Formula  Symmetry  System  Method  Remark  Result  observed
MgZn4SSe4  #119  -  r2SCAN+rVV10  -  mean atomic volume 22 Å3/atom  -
LiZnPO4  I-4  -  DFT (r2SCAN)  -  me* 0.53 m_0  -
PbAl2S4  #97  -  optB88-vdW  -  elastic tensor component C13 20.96 GPa; elastic tensor component C33 117.3 GPa; elastic tensor component C44 22.66 GPa; Poisson's ratio from the Hill-averaged bulk and shear moduli 0.270; longitudinal acoustic velocity (polycrystalline average) 4.248 km/s; shear sound speed (polycrystalline) 2.385 km/s  -
SnSi5  #10  -  DFT (PBEsol)  -  bulk modulus 81 GPa  -
Sc2TiN3  Immm  on the lattice of Sc2ZrN3  DFT (r2SCAN)  -  N(E) within ~0.2 eV of EF 0.274 states/eV per atom; free-carrier plasma energy averaged over all directions 4.568 eV; mean ρ0 × λ over crystal directions 14.05 10⁻¹⁶ Ω m²  -
Ra2AuInO4  #123  biaxial ε∥ = +0.75%, (110) plane  hybrid DFT (HSE06)  -  wavenumber of the lowest-lying optical phonon at the Brillouin zone centre (negative if imaginary) 54.01 cm^-1  -
Ni2In2SnSb  #115  -  MACE-MPA-0 (machine-learned potential)  -  elastic tensor component C44 26.22 GPa; Poisson's ratio from the Hill-averaged bulk and shear moduli 0.311; longitudinal acoustic velocity (polycrystalline average) 3.756 km/s; shear sound speed (polycrystalline) 1.967 km/s; θD from elastic constants 239.1 K  -
Ta2V3Cr  #166  in the unit cell of Zr2V3Cr  MACE-MPA-0 (machine-learned potential)  doubtful: it relaxed to a cell whose proportions differ from the given one's by over 8%; without LO-TO splitting  top zone-centre optical mode 241 cm^-1  -
KTlH2Br4  #97  -  hybrid DFT (HSE06)  -  mean atomic volume 29 Å3/atom  -
Lu2AuCuGe2  #156  -  hybrid DFT (HSE06)  -  calculated energy gap 0.0 eV  -
SrZn2O3  #71  -  MACE-MPA-0 (machine-learned potential)  without LO-TO splitting  top zone-centre optical mode 515 cm^-1  -
InB3Sb2As2  Amm2  -4.5% biaxial strain in the (001) plane  DFT (r2SCAN)  -  unit-cell parameter a 3.489 Å; lattice parameter b 7.412 Å; lattice parameter c 11.34 Å; density ρ 6.122 g/cm3; average nearest-neighbour interatomic distance 2.200 Å; d_min(In–first shell) 2.457 Å  -
LaGeN2F  Cmcm  -2.4% uniaxial strain along [100]  DFT (r2SCAN)  without LO-TO splitting  top zone-centre optical mode 981 cm^-1  -
LaAg3Ga  I4mm  -  hybrid DFT (HSE06)  doubtful: it includes the strain energy of another functional's geometry  E_f -0.3 eV/atom  -
Mg2HfTiN4  P2/m  +0.5% uniaxial strain along [001]  hybrid DFT (HSE06)  -  calculated lowest direct band-gap energy E_dir 1.639 eV; strain-induced change in total energy 0.325 meV/atom; uniaxial tensile stress (negative in compression) 2.282 GPa  -
Be2Sn2PAs3  #5  +3% biaxial strain in (001), no Poisson relaxation  DSH  -  calculated lowest direct band-gap energy E_dir 1.560 eV  -
CaCu2O4  Pmna  -  DFT (PBEsol)  -  E_f -1.3 eV/atom  -
AgSbF6  R-3  -  DFT (PBEsol)  -  density ρ 4.030 g/cm3; average nearest-neighbour interatomic distance 1.977 Å; unit-cell parameter a 5.693 Å; lattice parameter c 15.13 Å; average distance from the Ag site to its 6 nearest neighbors 2.417 Å  AgSbF6 (KSbF6 type, cubic, Ia-3): density 4.75 g/cm³ (pycnometry)
CsAu2PSe4  I222  at 1.5 GPa  PET-OMat-S (machine-learned potential)  without LO-TO splitting  top zone-centre optical mode 408 cm^-1  -
VMoS4  Amm2  on the lattice of WMoS4  HSE06+D3(BJ)  -  N(E) within ~0.2 eV of EF 0.300 states/eV per atom  -
Y2Ga3N5  Imm2  -  hybrid DFT (HSE06)  -  mean atomic volume 13 Å3/atom  -
Pt2AgB  #164  -  DFT-LDA  -  E_f -0.1 eV/atom  -
FeTeSe  #31  -  PET-OMat-S (machine-learned potential)  -  E_f -0.3 eV/atom  -
B2NP  #31  -  EV93  -  calculated lowest direct band-gap energy E_dir 0.910 eV  -
HfSnPtSe6  #146  at 3 GPa  rVV10  without LO-TO splitting  top zone-centre optical mode 212 cm^-1  -
antimony sulfochloride  #12  -  GW (G₀W₀@r2SCAN)  -  calculated energy gap 2.3 eV  -
Cd2MgHg2ZnS6  #8  -3% biaxial strain in (001), no Poisson relaxation  DD-RSH-CAM  -  calculated lowest direct band-gap energy E_dir 2.442 eV  -
SrLa2HfO6  #148  -  DFT (PBEsol)  without LO-TO splitting  top zone-centre optical mode 655 cm^-1  -
V3Nb3Pt2  #155  in the unit cell of Ta3Nb3Pt2  DFT (r2SCAN)  -  average nearest-neighbour interatomic distance 2.651 Å; average distance from the V site to its 14 nearest neighbors 2.994 Å  -
ordered InP0.125As0.875  #160  -  PET-OMat-S (machine-learned potential)  without LO-TO splitting  top zone-centre optical mode 294 cm^-1  -
Ti6Al3CN2  #8  -  BLYP  -  N(E) within ~0.4 eV of EF 0.479 states/eV per atom  -
Y2SSe2  #166  -  HSE06+D3  -  density ρ 4.444 g/cm3; average nearest-neighbour interatomic distance 2.766 Å; unit-cell parameter a 4.063 Å; lattice parameter c 28.84 Å; average distance from the Y site to its 6 nearest neighbors 2.828 Å  -